With rev-vdW-DF2//r2SCAN+rVV10, we obtain for HfCl4 adsorbed on a full inhibitor layer of 3-hexyne (bound by hexyne → C6H9* + ½ H2; 2.8 per nm²), less one molecule per cell, on pristine TiN(100) (1.78 nm² cell) (remark: not checked against measurements; its electronic state is in doubt) a molecular adsorption energy (negative if bound) of -1.63 eV.
With HSE06-D3(BJ)//r2SCAN+rVV10, we obtain for (cyclopentadienyl)tris(dimethylamido)hafnium adsorbed on SiO2 (amorphous, 4.1 surface F per nm²) (1.45 nm² cell) (remark: not checked against measurements; one patch of a glass that a learned potential made; the slab has a lower form) a molecular adsorption energy (negative if bound) of -0.90 eV.